Simulation summary

[B3LYP-D4/C-PCM with 12 explicit outer waters] [LaF₄(OH)(H₂O)₂]2- in aqueous media, seven-coordinate capped trigonal prismatic, singlet: d_avg(La–F) = 2.422 Å, La–O(H) bond length (avg.) = 2.515 Å, average La–O distance to the coordinated water molecules = 2.748 Å, number of hydrogen bonds donated to outer-sphere water molecules = 5, number of hydrogen bonds accepted from outer-sphere water molecules = 11